Formula & Symmetry & System & Functional & Remark & Result \\
\hline
ordered Ga$_{0.75}$Al$_{0.25}$P & P$\bar{4}$3m & Pt incorporated on the Ga sublattice, atomically ordered alloy, growth limit most favourable to defect formation, platinum and gallium chemical potentials of -1.29 and -0.5 eV, respectively, measured from the elements & r2SCAN with HSE06 band edges & the defect may not keep this charge in a larger cell; not checked against measurements & formation energy with Fermi level at valence band top (charge +3) 2.66 eV \\
alpha-bismuth(III) telluride & - & Ag interstitial, under the most favourable growth conditions for the dopant, Δμ_Ag = 0 eV relative to the elemental phase & r2SCAN+rVV10 with HSE06 band edges + a hydrogenic model with r2SCAN's band mass & a lower state may be missing; not checked against measurements & formation energy with Fermi level at valence band top (charge 0) 0.73 eV \\
ordered In$_{0.25}$Al$_{0.75}$P & P$\bar{4}$3m & Si interstitial, ordered phase of the alloy, optimal growth conditions for incorporation, Si chemical potential 0 eV relative to its elemental reference & r2SCAN with HSE06 band edges & a lower state may be missing; an unsure finite-size correction; not checked against measurements & formation energy with Fermi level at valence band top (charge +3) 0.99 eV \\
ordered Mg$_{0.5}$Zn$_{0.5}$Se & P$\bar{4}$m2 & Li incorporated on the Mg sublattice, atomically ordered alloy, growth limit most favourable to defect formation, lithium and magnesium chemical potentials of -2.1 and -2.88 eV, respectively, measured from the elements & r2SCAN+rVV10 with HSE06 band edges + a polaron self-interaction correction & not checked against measurements & formation energy with Fermi level at valence band top (charge 0) 1.00 eV \\
Bi$_{3}$SbTe$_{6}$ & R$\bar{3}$m & N incorporated on the Te sublattice, ordered-alloy host, Wyckoff position 6c, coordinated by 3 Bi atoms (mean bond length 3.07 Å), growth limit most favourable to the defect, Δμ(N) = -1.03 eV, Δμ(Te) = -0.22 eV vs. the elemental phases & r2SCAN+rVV10 with HSE06 band edges & a lower state may be missing; not checked against measurements & formation energy with Fermi level at valence band top (charge -1) 3.69 eV; formation energy with Fermi level in mid gap 3.34 eV \\
Ga7AlAs8 & F-43m & H on As's site, an ordered alloy, on the 16e site with 4 Ga neighbours at a mean 2.46 Å, in the growth that favours it most, with chemical potentials relative to the elements of -0.71 eV for H and -0.9 eV for As & r2SCAN with HSE06 band edges & not checked against measurements & formation energy with Fermi level at valence band top (charge +2) 2.04 eV; formation energy with Fermi level at valence band top (charge +1) 2.76 eV; formation energy with Fermi level at valence band top (charge 0) 3.15 eV; formation energy with Fermi level at valence band top (charge -1) 4.34 eV; formation energy with Fermi level at valence band top (charge -2) 5.32 eV; formation energy with Fermi level at valence band top (charge -3) 7.12 eV \\
zircon-type ZrSiO$_{4}$ & - & F interstitial, chemical potentials referenced to the elemental phases & HSE06 & a lower state may be missing; the guest may have taken a host atom's site; not checked against measurements & formation energy with Fermi level at valence band top (charge +1) -0.97 eV \\
ferroelectric LiNbO3 & R3c & Zr on Nb's site, in the growth that favours it most, with chemical potentials relative to the elements of -9.04 eV for Zr and -7.72 eV for Nb & r2SCAN with HSE06 band edges & not checked against measurements & formation energy with Fermi level at valence band top (charge +1) 0.92 eV \\